the reaction CH3OH* → CH3* + OH* on Si-terminated HfSi(210) (axes b < c < a) | RPBE//rev-vdW-DF2 (remark: not checked against measurements) | reaction energy relative to isolated adsorbed species, without coadsorbate interactions -0.60 eV
SiH3Cl/C54-TiSi2(111) (Si termination, Br precoverage 8.8 nm⁻²), 1.36 nm² cell | optB88-vdW//rev-vdW-DF2 (remark: the same calculation in rev-vdW-DF2 missed its lab check on clean surfaces; the surface itself rearranges; the layer rearranges into a lower form than its reference; a pose with a barely broken bond is lower; an adsorbed state may be short-lived; the search may have missed a lower arrangement of the layer; may include a further rebuilding of the surface; the layer is metastable) | change in E_ads with respect to the pristine surface (positive = less strongly bound) -0.05 eV
(V_N + F) near the interface of polar-oriented GaN with overlying SiO2, 3.9 Å into the GaN from interface 1, the Ga face, (0001), of GaN against SiO2 | HSE06 (remark: one site in one model; this method missed its lab check) | E(+2/0) − EV, with EV of GaN 2.52 eV
β-Si3N4(0001) with 6.0 NH2 and 6.0 NH per nm², reaction N-Zr(NH2)2(NMe2)* + NH3 → N-Zr(NH2)3* + HNMe2 (co-reactant's ligand exchange; following N-H* + Zr(NMe2)4 → N-Zr(NMe2)3* + HNMe2 and then N-Zr(NMe2)3* + NH3 → N-Zr(NH2)(NMe2)2* + HNMe2 and then N-Zr(NH2)(NMe2)2* + NH3 → N-Zr(NH2)2(NMe2)* + HNMe2; the grafted Zr is bonded to one N, one NH and one NH2 of the surface), 1.50 nm² cell | r²SCAN+rVV10 (remark: charges from the smooth valence density) | Bader charge on the reacting Zr atom in the transition state 2.49 e | Bader charge on the reacting H atom in the transition state 0.49 e
MoO2Br2* on N(CH3)2-precovered Si-terminated t-MoSi2(112) (4.0 N(CH3)2 per nm²), 1.24 nm² cell | optB88-vdW//rev-vdW-DF2 (remark: the same calculation in rev-vdW-DF2 missed its lab check on clean surfaces; the surface itself rearranges) | binding energy to the surface (negative if bound) -2.71 eV
fluorinated monoclinic ZrO2(-111), with 18.0 F per nm², reaction Zr* + 4 F* + THF(g) → Zr vacancy + ZrF4(THF)(g) at a top Zr atom (originally bonded to 6 F; already out on the surface, 6.4 Å from its lattice site), in a rebuilt form of the surface, 1.33 nm² cell | r²SCAN+rVV10 (remark: not checked against measurements; the surface has many rebuilt forms, and lower ones may exist; the surface is metastable, as it has a lower form) | energy of the overall reaction per atom removed 1.48 eV
polar Pca2_1 Hf0.5Zr0.5O2(001) slab between the Ti faces of two TiN(111) electrodes shorted together, 8 cation planes thick, ordered alloy, rock-salt TiN strained to fit the film, single domain, polarization counted from cubic fluorite, with Al in place of all the outermost cations and 1/2 O removed for each outermost cation at its top interface, polarized toward the top interface | PBEsol on r²SCAN+rVV10 geometries (remark: not checked against measurements; an interface reacted; the reference film became distorted at an interface) | change in electron barrier height at the top interface relative to the stoichiometric interface 0.16 eV
Al(C2H5)Cl2* → AlCl2* + C2H5* on Al/Ru-terminated RuAl(110) | optB88-vdW//rev-vdW-DF2 (remark: the same calculation in rev-vdW-DF2 missed its lab check) | ETS − EIS, with the adsorbed reactant as initial state 0.45 eV | Ea,app (from the gas-phase reactant) -1.90 eV
fluorinated anatase TiO2(101), with 10.3 F per nm², reaction Ti* + 4 F* + HCOOH(g) → Ti vacancy + TiF3(HCOO)(g) + HF(g) at a top Ti atom (originally bonded to 4 O and 2 F), 1.16 nm² cell | rev-vdW-DF2//r²SCAN+rVV10 (remark: r2SCAN+rVV10 missed its lab check on which materials etch) | energy of the overall reaction per atom removed 3.34 eV
product complex of the gas-phase ligand exchange Sb(N(CH3)2)3 + BH3 → SbH(N(CH3)2)2 + BH2N(CH3)2, singlet | ωB97X-D3(BJ) | B–N distance (bond formed in the reaction) 1.55 Å | Mayer bond order for the boron–nitrogen bond established in the course of the reaction 0.82
(2×1)-reconstructed silicon (100) surface with one fluorine atom bonded to each dimer atom, one impact of a neutral 25 eV Ne atom, incident along the normal, on a line that passes 1.31 Å from Si 2.5 Å below the top and 0.63 Å from Si 3.9 Å below the top, slab at 0 K, depths below the host's highest atom, negative above it | r²SCAN molecular dynamics (remark: one trajectory, not a mean) | kinetic energy of the substrate at t = 532.7 fs 3.75 eV
α-cristobalite SiO2(101) with 4.9 Q³ silanols/nm², V atom (in ClOV; bonded to O and Cl, and to 2 O of the surface) of the adsorbed product of the step O-VOCl2* + H → O-VOCl* + HCl (earlier: VOCl3 binds at O-H and loses Cl as HCl), coverage 0.61 per nm² | r²SCAN ΔSCF on r²SCAN+rVV10 geometries (remark: not checked against measurements; the product may have lower forms; about the mean of a spin-split line; less sure for a transition metal in a compound) | ΔBE_i(V 2p3/2) vs. gas-phase VOCl3, V bonded to O and 3 Cl -1.88 eV
adsorbed AlI2 on the Al-terminated ZrAl3(110) slab in the D0₂₃ structure | optB88-vdW//rev-vdW-DF2 (remark: the same calculation in rev-vdW-DF2 missed its lab check; some starts fell apart, so it may be short-lived) | reaction energy of formation from solid aluminum, gaseous HI and gaseous H2 -3.70 eV
SiO2 on the polar faces of 4H-SiC, Si atom (bonded to 3 O at 1.64 to 1.66 Å and 1 Si at 2.49 Å; 1.3 Å from the defect's centre; 4.6 Å into the amorphous SiO2 from the interface at the C face (000-1) of 4H-SiC) at an O vacancy (charge 0; 4.3 Å into the amorphous SiO2 from the interface at the C face (000-1) of 4H-SiC) in a stack | r²SCAN ΔSCF on HSE06 geometries (remark: atoms' shifts narrowly missed their lab check; one small model of the interface; the frozen core made Si's shifts 12% too large in test molecules) | change in the same atom's Si 2p binding energy on introducing the defect -0.77 eV
gas-phase protolysis W((CH3)3CN)2(N(CH3)2)2 + CH3OH → W((CH3)3CN)2(N(CH3)2)(CH3O) + HN(CH3)2 | transition-state theory with Eckart tunneling on PBE0-D3(BJ)//ωB97X-D3(BJ) (remark: the same calculation in ωB97M-V missed its lab check on rates) | log10(k∞/cm³ molecule⁻¹ s⁻¹) at 100 °C -16.6 | log10(k∞/cm³ molecule⁻¹ s⁻¹) at 200 °C -16.4 | log10(k∞/cm³ molecule⁻¹ s⁻¹) at 300 °C -16.2 | log10(k∞/cm³ molecule⁻¹ s⁻¹) at 400 °C -16.0
4H-SiC(000-1) with one H on each top C atom, after adsorbing 4.1 HCl per nm², 0.98 nm² cell | r²SCAN+rVV10 (remark: a rebuilt layer, which a real surface needn't reach; on the hexagonally stacked one of this polytype's two terraces) | Bader charge state (average net charge) of newly added Cl attached to 1 Si -0.78 e | mean length of the Cl-Si bonds formed by added Cl with Si coordination number 1 2.069 Å
monoclinic ZnGaInO4 (P2/m), N–Sn defect pair (NO–SnIn), with its cations ordered, on the In site with 6 O neighbours at a mean 2.19 Å and the O site with 3 In + 1 Zn neighbours at a mean 2.12 Å, net spin 2 μB at charge +2 and 1 μB at charge +1, in a metastable form at charge +1 | HSE06 (remark: one charge is never the lowest (negative U); the pair isn't bound at some charges; from an extrapolated curve; such barriers missed their lab check, and real ones can be far lower) | classical electron trapping barrier from configuration-coordinate potential energy curves, defect charge +2 before capture 0.53 eV
amorphous In-Ga-O with In:Ga = 1:5, Ga atom (bonded to 4 O; 3.60 Å from the defect) at interstitial H (charge -1; as H on metal; nearest metals Ga at 1.7 Å, In at 1.8 Å, Ga at 2.3 Å, In at 2.8 Å and Ga at 3.6 Å) | LAK on r²SCAN geometries (remark: such values missed their lab check; a learned potential made the glass; usually not the lowest form at this charge; the sign means little, as η is near 1) | ⁷¹Ga quadrupole coupling constant (C_Q) 21.1 MHz
amorphous oxide with a metal composition of In:Ga:Zn = 10:1:1, In atom (bonded to 5 O at 2.08 to 2.37 Å), defect-free, quenched sample 7 | LAK on r²SCAN geometries (remark: such values missed their lab check, which had only other elements; a learned potential made the glass) | QCC C_Q for In-115 216 MHz
a 4-layer stack of GaSe in AbbA BccB CbbC BaaB stacking, sites lettered from the bottom, anions in capitals | rev-vdW-DF2 with spin-orbit coupling (remark: not checked against measurements) | CBM weight on layer 1 from the bottom 23 % | CBM weight on layer 2 from the bottom 30 % | CBM weight on layer 3 from the bottom 28 % | CBM weight on layer 4 from the bottom 20 %
amorphous oxide with a metal composition of In:Ga:Zn = 1:3:6, O atom (neighbours Ga at 1.83 Å (which has 4 O), Ga at 1.89 Å (4 O), In at 2.25 Å (6 O)), defect-free, quenched sample 5, 1 eV broadening, energy scale calibrated to ZnO's measured peak | r²SCAN with a full core hole (remark: not checked against measurements; a learned potential made the glass) | O K-edge absorption intensity at the top of peak 1 of 2 (as a cross section) 1.19 Mb | O K-edge XAS peak cross-section (peak 2 of 2) 0.37 Mb
monoclinic ZrO2 (P21/c), Sr on Zr's site, net spin 0 μB at charge 0 and 1 μB at charge -1, in a metastable form at charge 0 | r²SCAN (remark: one charge is never the lowest (negative U); from an extrapolated curve; such values missed their lab check) | relaxation energy in charge state 0, from the equilibrium geometry of charge state -1 1.23 eV | electron–phonon coupling strength (Huang–Rhys factor) in charge state 0, from the geometry of charge state -1 22 | relaxation energy in charge state -1, from the equilibrium geometry of charge state 0 3.66 eV | electron–phonon coupling strength (Huang–Rhys factor) in charge state -1, from the geometry of charge state 0 110
tungsten on the Ni sublattice at the Σ3 (111)[1-10] symmetric tilt grain boundary in NiAl with the CsCl structure, 1.76 solute atoms per nm² | r²SCAN | shortest W–Al interatomic distance 2.56 Å | shortest W–Ni interatomic distance 2.73 Å | net atomic charge of the W solute from Bader analysis -2.77 e | additional expansion perpendicular to the boundary plane vs. the clean boundary 0.07 Å
lone Sn ad-atom on Hf(0001) | transition-state theory on RPBE with PBEsol's prefactor (remark: the same calculation in r2SCAN+rVV10 missed its lab check on barriers; the slab's magnetism may be an artefact; only a scale, as the barrier is under 3 kT) | surface-diffusion hop rate per path, lowest-barrier direction, 400 °C 1.1e+11 s⁻¹
bixbyite In2O3 (Ia-3), Ga–Mo defect pair (GaIn–MoIn), charge +1, spin 1, on the In site with 6 O at a mean 2.18 Å and the In site with 6 O at a mean 2.19 Å, about C1 symmetry, nucleus: Ga with 6 O at 2.00 to 2.24 Å, part of the defect, 3.35 Å from the atom with the most spin | PBEsol on HSE06 geometries (remark: not a gapped ground state in this method) | ⁶⁹Ga quadrupole coupling constant 17.7 MHz | integrated spin magnetization in the atom's Voronoi volume 0.017 electrons
bare W(110), surface W atom (bonded to H and 10 W, and to Si of the adsorbate; level with the adsorbate-free surface's top heavy atom; one of 3 alike) beside intact adsorbed SiH3(NiPr2), coverage 0.88 per nm² | PBEsol ΔSCF on r²SCAN+rVV10 geometries (remark: its lab check passed, but had no case like this; partly dissociated, with a bond stretched by over 18%; at best metastable, as a reacted form is lower) | W 4f7/2 BE (vs. EF, one-point calibration to experiment) 31.09 eV | XPS chemical shift of W 4f7/2 from the substrate component -0.30 eV
amorphous In-Zn-O with In:Zn = 2:1, In atom (with a share of the trapped electrons; neighbours O at 2.12, 2.12 and 2.18 Å; nearest metal In at 2.85 Å; 3.11 Å from the defect) at interstitial H (charge -1; as a hydroxyl; nearest metals Zn at 2.4 Å, In at 2.5 Å, Zn at 2.6 Å, In at 2.8 Å and In at 3.1 Å) | HSE06 on r²SCAN geometries (remark: such values missed their lab check, which had only other elements; a learned potential made the glass; metals trap two of the electrons, and in HSE06 such forms are almost never as stable as charge +1; includes a lasting rearrangement of the glass) | QCC C_Q for In-115 267 MHz | EFG tensor asymmetry 0.47
individual cobalt adatom on a two-monolayer pseudomorphic palladium film on Ru(0001) | RPBE (remark: not checked against measurements; the added element's arrangement is assumed) | lowest hopping diffusion barrier 0.104 eV
TaOClBr monolayer, NbOI2 structure type, alternately Cl- and Br-bridged, dimerized across Cl, in a form with the metals paired across the other halogen, from a polar start, on its own relaxed lattice | GGA-PBEsol (remark: not checked against measurements; it has no polar well) | E_tot − E_tot(polar) 15.79 meV per 8-atom cell
CoI2(a) → CoI(a) + I(a) on CoSi2(110)-Co/Si | r²SCAN+rVV10//rev-vdW-DF2 (remark: this method puts whole depositions too far uphill) | reaction energy relative to isolated adsorbed species, without coadsorbate interactions -1.34 eV
orthorhombic ZrSi2 (Cmcm), unsupported (110) film with a thickness of 0.84 nm, made, 14 atomic layers, both faces Si-terminated and cut 0.37 Å above the next Si layer, 300 K, current along [1-10] | PBEsol on rescaled r²SCAN geometries (remark: not checked against measurements) | G_ball/W 2.93 G₀/nm | ballistic Landauer conductance per cross-sectional area G/A 0.274 ×10¹⁵ S/m² | conductance per unit cross section relative to bulk in the ballistic limit 1.13 | conductivity normalised by its bulk value at the same constant τ 0.606
reaction Ir(EtCp)(cod)* → Ir(cyclo[CCH2CH2CHCHCH2CH2CH])(EtCp)* + H* on Ir(211) precovered with 5.5 H per nm², 1.82 nm² cell, cod: 1,5-cyclooctadiene | RPBE//rev-vdW-DF2 (remark: an adsorbate's ring lies on the surface, and has nearly left its metal; the barrier may be far too high, as the path may not begin at the reactant's lowest pose; the reactant is unbound in this method, so this means little) | ETS − EIS, with the adsorbed reactant as initial state 0.69 eV